DFT results

Q: What does DFT-r2SCAN give for rhombohedral Y8CP3Se4 (R-3m, rhombohedral)?
A: The plasma energy is 3.82 eV, the Fermi-surface rms average of v_F is 6.47 ×10⁵ m/s, the ρ_0λ product is 22.6 ×10⁻¹⁶ Ω m², the minimum plasma frequency is 3.26 eV, the maximum plasma frequency is 4.07 eV and the ρλ along the most favorable axis is 20.2 ×10⁻¹⁶ Ω m².

Task: estimate the DFT-r2SCAN result for CrNi6Rh (P-6m2).
Answer: plasma energy 3.61 eV, Fermi-surface rms average of v_F 2.31 ×10⁵ m/s, ρ_0λ product 10.0 ×10⁻¹⁶ Ω m², minimum plasma frequency 2.92 eV, maximum plasma frequency 3.91 eV and ρλ along the most favorable axis 9.16 ×10⁻¹⁶ Ω m²

Q: What does DFT-r2SCAN give for La6CoIr2Pd (R3)?
A: The plasma energy is 2.17 eV, the Fermi-surface rms average of v_F is 2.70 ×10⁵ m/s, the ρ_0λ product is 30.3 ×10⁻¹⁶ Ω m², the minimum plasma frequency is 2.08 eV, the maximum plasma frequency is 2.34 eV and the ρλ along the most favorable axis is 27.0 ×10⁻¹⁶ Ω m².

Q: What does r2SCAN+rVV10 give for triclinic CuBr3 (P-1, triclinic)?
A: The plasma energy is 0.96 eV, the Fermi-surface rms average of v_F is 2.24 ×10⁵ m/s, the ρ_0λ product is 131 ×10⁻¹⁶ Ω m², the minimum plasma frequency is 0.09 eV, the maximum plasma frequency is 1.31 eV and the ρλ along the most favorable axis is 72.7 ×10⁻¹⁶ Ω m².

Task: estimate the DFT-r2SCAN result for rhombohedral Sr2PdAlO6 (R-3m, rhombohedral).
Answer: plasma energy 1.22 eV, Fermi-surface rms average of v_F 1.84 ×10⁵ m/s, ρ_0λ product 62.2 ×10⁻¹⁶ Ω m², minimum plasma frequency 0.11 eV, maximum plasma frequency 1.49 eV and ρλ along the most favorable axis 41.6 ×10⁻¹⁶ Ω m²

Q: What does r2SCAN+U give for monoclinic SrV2SbO8 (C2/m, monoclinic)?
A: The plasma energy is 1.44 eV, the Fermi-surface rms average of v_F is 2.35 ×10⁵ m/s, the ρ_0λ product is 55.9 ×10⁻¹⁶ Ω m², the minimum plasma frequency is 0.48 eV, the maximum plasma frequency is 2.30 eV and the ρλ along the most favorable axis is 22.0 ×10⁻¹⁶ Ω m².

Task: estimate the DFT-r2SCAN result for LaNiC2 (Amm2).
Answer: plasma energy 3.16 eV, Fermi-surface rms average of v_F 3.22 ×10⁵ m/s, ρ_0λ product 16.7 ×10⁻¹⁶ Ω m², minimum plasma frequency 2.59 eV, maximum plasma frequency 3.76 eV and ρλ along the most favorable axis 12.0 ×10⁻¹⁶ Ω m²

Task: estimate the DFT-r2SCAN result for tetragonal Mg2AgAu9 (P4/mmm, tetragonal).
Answer: plasma energy 7.53 eV, Fermi-surface rms average of v_F 11.5 ×10⁵ m/s, ρ_0λ product 10.2 ×10⁻¹⁶ Ω m², minimum plasma frequency 7.44 eV, maximum plasma frequency 7.58 eV and ρλ along the most favorable axis 10.1 ×10⁻¹⁶ Ω m²